DFT results

Q: What does DFT (PBEsol) give for Bi₃SnGaZn (C2)?
A: The theoretical band gap is 0.00 eV.